DFT results

revPBE run on AgFeC2O6 (space group R-3), -3% uniaxial strain along [0001], other dimensions held (remark: not the ground state) finished: highest spin magnetic moment among all atomic sites = 4.040 μB